Calculated properties

clean monoclinic ZrO2(-111) slab, Cl atom (bonded to 2 Zr of the surface) of the adsorbed product of the step HfCl4 → HfCl3* + Cl*, surface concentration Γ = 0.75 nm⁻²; r2SCAN+rVV10 (remark: the product may have lower forms); shortest bond length Cl-Zr (to the surface) 2.56 Å; longest bond length Cl-Zr (to the surface) 3.04 Å; height above the adsorbate-free surface's top heavy atom 0.9 Å